Relaxed structures from a DFT study of a free-standing (111) film of 5 cation layers cut from monoclinic (P21/c) ZrO2; with 4 × (O replaced by 2 F) on each face per 49 Å² cell

They can include metastable forms, forms that only their symmetry keeps from distorting, and reference structures, such as a clean host or a free molecule. Many lattices were held, and may come from another functional. Learned potentials proposed many of the starting structures, and made any amorphous part.

A film (16 F, 32 O and 20 Zr atoms), relaxed in r2SCAN+rVV10:
68
Lattice="7.3283 0 0 -3.1496 6.743 0 0 0 29.6" pbc="T T F"
F 5.07 0.775 7.009
F 1.379 1.841 7.194
F 4.008 4.414 7.381
F -0.962 5.928 7.859
F 1.654 5.292 8.319
F -1.001 2.734 8.389
F 7.137 0.204 8.698
O 3.555 2.065 8.782
Zr 5.089 0.738 8.894
Zr 1.732 1.047 8.883
Zr 3.32 4.049 9.104
Zr -0.26 4.464 9.187
O 1.342 3.146 9.62
O 5.17 4.467 9.922
O 0.13 6.559 9.967
F 2.768 5.771 10.453
O 5.667 1.644 10.733
O 1.123 0.919 10.992
O 3.335 3.265 11.257
O -0.118 4.334 11.364
Zr 1.433 2.899 11.828
Zr 5.272 3.385 11.8
Zr -0.471 6.464 12.033
Zr 6.598 0.266 12.082
O -2.397 5.52 12.484
O 1.51 6.61 12.637
O -0.456 2.188 12.903
O 2.36 1.44 13.148
O 1.869 3.959 13.553
O 4.708 3.258 13.856
O -0.402 5.563 14.03
O 3.479 6.695 14.255
Zr 1.564 5.696 14.594
Zr -2.314 5.241 14.705
Zr 2.814 2.513 14.849
Zr 6.26 2.069 14.962
O 4.341 1.067 15.297
O 0.907 2.186 15.518
O 3.123 4.502 15.702
O -1.353 3.81 15.994
O -1.853 6.307 16.421
O 0.971 5.586 16.659
O 6.308 1.16 16.898
O 2.897 2.229 17.096
Zr 4.377 0.753 17.486
Zr 0.968 1.279 17.508
Zr -0.933 4.849 17.734
Zr 2.565 4.393 17.754
O 0.673 3.45 18.15
O 4.501 4.456 18.301
O 2.549 0.041 18.64
O 2.231 6.145 18.827
F 4.998 1.997 19.116
O 0.212 1.324 19.443
O 2.643 3.376 19.702
O -0.847 4.424 19.916
Zr 0.757 3.12 20.304
Zr 4.513 3.693 20.468
Zr 6.048 0.29 20.619
O 4.49 5.746 20.705
Zr -0.816 6.363 20.885
F 3.957 0.918 20.99
F 1.176 5.184 21.03
F 6.176 2.405 21.334
F 1.503 1.522 21.546
F 3.765 3.512 22.204
F 5.989 0.038 22.496
F -0.863 5.552 22.591
